Calculated properties

r2SCAN predicts that Pd2CuZn6 in P6/mmm has an ε2^inter(0.5 eV) of 64, an ε2^inter(0.75 eV) of 35, an ε2^inter(1 eV) of 14, an ε2^inter(1.25 eV) of 9.8, an ε2^inter(1.5 eV) of 9.5 and an ε2^inter(2 eV) of 9.2. r2SCAN gives HfRhCu in Cmcm an ε2^inter(0.5 eV) of 103, an ε2^inter(0.75 eV) of 53, an ε2^inter(1 eV) of 29, an ε2^inter(1.25 eV) of 19, an ε2^inter(1.5 eV) of 22 and an ε2^inter(2 eV) of 20.